Simulation summary

[rev-vdW-DF2] rhombohedral GeBi2Te4 [R-3m, no. 166]: calculated bandgap energy = 0.5 eV [lab value: band gap = 0.2 eV (0 K)]
[GGA-PBE] t-HfO2, (100) surface plane, 3.6 Å film: calculated bandgap energy = 3.9 eV [lab value: bulk HfO2 (monoclinic, P21/c): band gap = 5.8 eV]